Formula & Space group & Method & Result \\
\hline
rhombohedral manganese aluminum hydride MnAlH$_6$ & R$\bar{3}$, #148 & PBEsol & transverse elastic wave velocity in the polycrystal 2.663 km/s; Debye temperature Θ$_D$ from the average sound velocity 462.4 K \\
orthorhombic In$_3$PSb$_2$ & Imm2, #44 & HSE06 & calculated direct band gap 0.379 eV \\